Calculated properties

Within r2SCAN+rVV10, trigonal RbLiRuCl<sub>6</sub> (space group P312) is found to have a mean Bader charge (Rb) of 0.89 e, a mean Bader charge (Li) of 0.91 e, a mean Bader charge (Ru) of 1.45 e and a mean Bader charge (Cl) of -0.54 e.

double half-Heusler Ti2FeNiSb2 (space group I-42d) was studied in r2SCAN, where its mean Bader charge (Ti) equals 1.35 e, its mean Bader charge (Fe) equals -0.84 e, its mean Bader charge (Ni) equals -0.91 e and its mean Bader charge (Sb) equals -0.47 e.

Within r2SCAN, double perovskite Ca<sub>2</sub>InTaO<sub>6</sub> is found to have a mean Bader charge (Ca) of 1.61 e, a mean Bader charge (In) of 1.98 e, a mean Bader charge (Ta) of 3.00 e and a mean Bader charge (O) of -1.37 e.

hexagonal Ta<sub>2</sub>Zn<sub>3</sub>Al (space group P6<sub>3</sub>/mmc) was studied in r2SCAN, where its mean Bader charge (Ta) equals 0.50 e, its mean Bader charge (Zn) equals -0.65 e and its mean Bader charge (Al) equals 0.96 e.